Computed values

ωB97M-V/SMD//B3LYP-D4 predicts that the splitting of the Si–Si bond of the SiGe model cluster Si(GeH3)(SiH3)(OH)-SiH3 in water with HF2⁻ as the etching species (3 further explicit waters, etchant at 1 mol/L, associative path) (remark: this method missed its lab check; no saddle was found, so a constrained structure stands in for it) has a relative Gibbs energy of TS2 (Si-Si cleavage, 25 °C, separated reactants = 0) of 70.2 kJ/mol.
LC-ωPBE-D3(BJ)/SMD//B3LYP-D4 predicts that the Si-O hydrolysis step in acidic wet etching of SiO2 (modeled by the Si(OH)2F-OSiH3 cluster) with aqueous H3O⁺ (1 further explicit water, etchant at 1 mol/L, associative path) (remark: this method missed its lab check; a structure keeps a stray imaginary mode; with so few waters the separated reactants lie too high, so the etchant seems too reactive) has a ΔG(separated reactants → TS2) for Si–O bond cleavage with transfer of hydrogen at 25 °C of 84.1 kJ/mol.